First-principles data

At the HSE06+D3(BJ) level, SrCdAsI (space group R-3m, No. 166) shows an electron effective mass m* of 0.17 mₑ.